First-principles data

Within transition-state theory on r2SCAN+rVV10 (no better than guessing on published processes), the initial uptake of MoO2Cl2 with no inhibitor on Si(100)-(2×1), with one Cl on each dimer atom versus amorphous HfO2 with 6.7 OH per nm² (precursor at 10 Pa) (remark: this method missed its lab check on sticking probabilities; first steps on ideal surfaces, not a film's selectivity; one patch of a glass that a learned potential made; the limits are for a further step that takes 1 s or no time; this approach missed its lab check on selectivity) is found to have a log10(uptake rate on Cl-terminated Si / uptake rate on HfO2) at 250 °C (lower bound) of -14.1, a log10(uptake rate on Cl-terminated Si / uptake rate on HfO2) at 400 °C (lower bound) of -14.9, a log10(uptake rate on Cl-terminated Si / uptake rate on HfO2) at 550 °C (lower bound) of -15.4, a log₁₀ of the Cl-terminated Si to HfO2 uptake-rate ratio at 250 °C (upper limit) of -7.6, a log₁₀ of the Cl-terminated Si to HfO2 uptake-rate ratio at 400 °C (upper limit) of -7.1 and a log₁₀ of the Cl-terminated Si to HfO2 uptake-rate ratio at 550 °C (upper limit) of -6.7.